Calculated properties

Task: estimate the DFT-HSE06 result for an oxygen interstitial defect (O_{i}) in CuAu-I ordered In0.5Ga0.5As (atomically ordered alloy, minimum-energy site along the migration pathway) (remark: a rival form or path lies close; not checked against measurements).
Answer: lowest eigenvalue of the elastic dipole tensor in charge state 0 (positive for lattice expansion) 2.5 eV, intermediate principal elastic dipole component, charge 0 (sign convention: positive = expansive) 2.6 eV and P_1 in the 0 charge state (elastic dipole principal values ordered P_1 ≥ P_2 ≥ P_3, positive for dilatation of the crystal) 11.7 eV

Task: estimate the DFT-PBEsol result for the band of the bend of NH bonded to Hf and Si (one mode per cell) at the reacting site after the step N-H* + HfCp(NMe2)3 → N-Hf(C5H5)(NMe2)2* + HNMe2 on (0001)-oriented β-Si3N4 with 6.0 NH2 and 6.0 NH surface species per nm² (A_cell = 1.5 nm²) (remark: such values missed their lab check in r2SCAN+rVV10; the product may have lower forms).
Answer: harmonic frequency ω 1093 cm-1

Task: estimate the LAK result for CaPt2Ge2 in P4/nmm (r2SCAN structure).
Answer: Fermi velocity averaged over the Fermi surface 6.76 ×10⁵ m/s

Task: estimate the DD-PBE0 on HSE06 geometries result for the fluorine–silicon complex (F_{i}–Si_{Ga}) in InGaZnO4 in P2/m (Ga and Zn ordered in rows, charge +1, spin 1/2, about C1 symmetry, nucleus: F with 1 Ga at 1.84 Å and 1 Zn at 1.95 Å, part of the defect, 2.29 Å from the atom with the most spin) (remark: a lower, rearranged state exists).
Answer: isotropic ¹⁹F hyperfine coupling constant 115 MHz, ¹⁹F dipolar hyperfine coupling T (A∥ = A_iso + 2T) 69.1 MHz and site spin magnetisation (Voronoi-cell integration) 0.032 electrons

Task: estimate the DFT-HSE06 result for Au on Ge's site in diamond-cubic Ge in Fd-3m (net spin 0 μB at charge -1 and 1 μB at charge -2) (remark: the spin is unsure; such energies were too low in their lab check).
Answer: vertical luminescence energy for conduction-band electron capture, initial defect charge -1 0.06 eV, Franck-Condon photoionization energy for electron release from charge -2 0.23 eV, vertical optical emission energy, defect to valence band, charge -2 before capture 0.56 eV and Franck-Condon photoionization energy for hole release from charge -1 0.73 eV

Q: What does r²SCAN with semicore states give for an O atom (bonded to 4 In at 2.19 to 2.29 Å) in amorphous In-Ga-Zn oxide (In:Ga:Zn = 4:2:3) (defect-free, quenched sample 1) (remark: such values missed their lab check; a learned potential made the glass)?
A: The C_Q(¹⁷O) is 1.87 MHz.

Q: What does DFT-HSE06 give for O interstitial near the amorphous HfO2/amorphous In3GaZn2O8 interface (2.8 Å deep in the a-HfO2 layer measured from interface 1, with bonds to 3 Hf and 1 O when charged +2, and to 3 Hf when charged -2) (remark: one site in one model; shallow levels aren't counted; includes a wider rearrangement of the stack; the defect moves or rebonds away from this site)?
A: The most stable defect charge state with the Fermi energy at the amorphous In3GaZn2O8 valence-band edge is 0.00 e and the equilibrium defect charge in the n-type limit, E_F = E_C of amorphous In3GaZn2O8 is -2 e.

Task: estimate the harmonic transition-state theory on RPBE//rev-vdW-DF2 result for the reaction HBr* → Br* + H* on Al-terminated Al3Ta(110).
Answer: log10 of the rate constant of the forward reaction in s⁻¹ at 200 °C 11.4, log10 of the rate constant of the forward reaction in s⁻¹ at 300 °C 11.6, log10 of the rate constant of the forward reaction in s⁻¹ at 400 °C 11.7 and log10 of the reaction probability per incident gas molecule at 300 °C -2.4